Simulation summary

A 2D sheet of monoclinic Bi2Ga2Sb2Te9 (C2/m) (1 layer) was studied in HISS (remark: doubtful: this k-mesh is coarse for a metal), where its ionization energy equals 5.3 eV.

Within mBEEF, Cr2Al3 (P4132) is found to have a density of states within about 0.4 eV of the Fermi level of 0.718 states/eV per atom.

The (11-20) surface of Cd3HgTe4 (P3m1) (11.5 Å film) was studied in GGA-PBEsol, where its electron affinity equals 4.1 eV.

Pt2Si3 (P63/mmc) was studied in GGA-PBEsol, where its density of states within about 0.4 eV of the Fermi level equals 0.284 states/eV per atom.

Br substituting for O in Ge2N2O (Cmc21) (12.5% Br) was studied in r²SCAN, where its calculated widest gap near the Fermi level equals 2.998 eV and its calculated gap between filled and empty levels equals 0.000 eV.

Within SevenNet-l3i5 (machine-learned potential), Ag2SbF8 (C2/m) is found to have a formation energy of -1.8 eV per atom.

the (0001) hexagonal Cl3Np surface (P63/m) (6.3 Å film) was studied in HSE (remark: doubtful), where its calculated band gap equals 3.1 eV.

Within AM05, the (010) orthorhombic ordered Hf0.5Ti0.5Ge2 surface (Amm2) (3.7 Å film) (remark: doubtful: it includes the strain energy of another functional's geometry) is found to have a surface energy of 1.7 J/m².

Within HSE, CuCo3Ni2S8 (R3m) is found to have a density of states within about 0.4 eV of the Fermi level of 0.324 states/eV per atom.

Within GGA-PBEsol, the (110) tetragonal AlRu2Ti surface (P4/mmm) (6.4 Å film) is found to have a work function of 4.7 eV.

The (100) surface of CdZn4Te5 (I-4) (9.7 Å film) was studied in r2SCAN+D3(BJ)+SOC (remark: doubtful: it includes the strain energy of another functional's geometry), where its surface energy equals 0.7 J/m².

Within HSE, C at the P position (site 2 of 2) in orthorhombic Al6As3GaP4 (Imm2) (1 in 8) (remark: doubtful: it includes the strain energy of another functional's geometry) is found to have a substitution energy of 2.9 eV.

Within r²SCAN, the (100) orthorhombic Ca2GePt2 surface (Fdd2) (9.7 Å film) is found to have a mean distance to the nearest neighbour of 2.662 Å, a distance between the film's outermost nuclei of 8.957 Å and a shortest distance between two atoms of 2.401 Å.

the (101) tetragonal Au2RhSc3 surface (P4/mmm) (9.4 Å film) was studied in r²SCAN, where its surface energy equals 1.6 J/m².

orthorhombic Cd3PbSSeTe2 (Fmmm) was studied in GGA-PBEsol (remark: doubtful: the cell and its end members may not have kept one structure), where its energy of mixing from Pb4SSeTe2 and Cd4SSeTe2 in the Pmmm structure equals -13.11 meV/atom.

Sr4IrAu (P4/mmm) was studied in r²SCAN, where its calculated band gap equals 0.0 eV.